DFT results

intermetallic Co₃Al₂Fe (P-3m1) / PET-OMat-S (machine-learned potential) / formation energy from the elements -0.43 eV per atom
Si₃Ge₂Sn (Imm2) / PBEsol (remark: doubtful: it includes the strain energy of another functional's geometry) / formation energy from the elements 0.09 eV per atom
IrRu₃Rh₆Ni₂Al₁₂ (Fmm2) / optB86b-vdW (remark: doubtful: it includes the strain energy of another functional's geometry) / formation energy from the elements -0.91 eV per atom
Ca₂Be₄As₃P (Cm) / PBE / formation energy from the elements -0.65 eV per atom
SnSiS₂Se₂ (Pm) / revPBE+D3(BJ) (remark: doubtful: it includes the strain energy of another functional's geometry) / formation energy from the elements -0.48 eV per atom
magnesium zinc oxide (Mg₄ZnO₅) (C2/m) / PBEsol / formation energy from the elements -2.54 eV per atom
Sn₂Ge₂C (Cm) / r2SCAN / formation energy from the elements 0.51 eV per atom
Ni2CdO4 (I41/a) / r2SCAN (remark: doubtful: it includes the strain energy of another functional's geometry) / formation energy from the elements -1.13 eV per atom